First-principles data

At the PET-OMat-S (machine-learned potential) level, the neutral point defect v_{Sn} (site 1 of 2) in Ir5In2Sn5 (I4mm) (36-atom simulation cell, with respect to the elemental phases) shows an energy of formation of 2.9 eV. According to DFT (LDA), a MgTiZn(001) slab (P4/nmm) (10.3-Å-thick slab) has a DOS near EF (about ±0.2 eV) of 0.622 states/eV per atom. At the DFT-PBEsol level, the point defect Ag_{Zn} in CaScZn4 (F-43m) (on 1 of 16 sublattice sites) shows a DOS near EF (about ±0.4 eV) of 0.576 states/eV per atom. According to r2SCAN+rVV10, the (100) surface of PtAl3 (Pnma) (10.2 Å film) has a surface energy γ of 1.8 J/m^2. According to DFT-HSE06, the neutral point defect v_{F} (site 2 of 6) in a sheet of MnAs2F12 (45-atom simulation cell, with respect to the elemental phases) (remark: doubtful: it includes the strain energy of another functional's geometry) has an energy of formation of 4.9 eV. According to rVV10, a sheet of InGeTe3 (P-31m) (4-layer) has a conduction band minimum below the vacuum level of 5.1 eV. At the DFT-PBEsol level, Sc4CSe2S (Cmmm) shows a DOS near EF (about ±0.4 eV) of 0.350 states/eV per atom, a G_Hill of 67.76 GPa, a Young's modulus (Voigt–Reuss–Hill average) of 167.1 GPa, a largest normal-mode wavenumber at the simulation cell's Brillouin-zone center of 459.0 cm⁻¹, an energy relative to the composition-weighted average of Sc4CSe3 and Sc4CS3 in their Cmmm forms of 62.33 meV atom⁻¹ and a ν (Hill average) of 0.233. According to DFT-PBEsol, an YPd2Zn4(100) slab (P42/mnm) (7.3-Å-thick slab) has an electron work function of 4.2 eV.